{"compound": "dried amorphous SiO₂ surface with strained, exposed Si and a free OH density of 1.4 nm⁻²", "system": "C atom (bonded to 2 H, C and S) of intact adsorbed BuSH, θ = 0.69 nm⁻²", "method": "r²SCAN on r²SCAN+rVV10 geometries", "remark": "one small patch, and a learned potential made the glass; the surface is metastable, as it has a lower form", "net Bader charge of the carbon atom in the ground state [e]": -0.09, "Bader charge of C with the core hole (hole charge included) [e]": -1.05, "gain in QTAIM electron population of the adsorbate due to the core hole (exaggerates the charge transfer)": 0.14}
{"compound": "(1̄11)-oriented monoclinic HfO₂ after surface hydroxylation (2.3 × 10¹⁴ terminal and 2.3 × 10¹⁴ bridging OH groups/cm²)", "system": "C atom (in C5H9O2; bonded to 2 O and C) of reacted tBuCOOH (split into C5H9O2 (on Hf) and H (on O)), θ = 0.76 nm⁻²", "method": "r²SCAN on r²SCAN+rVV10 geometries", "remark": "other products may be lower; less sure, as electrons probably drifted into a level that the hole pulls down", "Bader charge of C with the core hole (hole charge included) [e]": 0.49, "gain in QTAIM electron population of the adsorbate due to the core hole (exaggerates the charge transfer)": 0.24}